Calculated properties

Cl6TiZn (Fm-3m) by DFT (r2SCAN) -> K0 46 GPa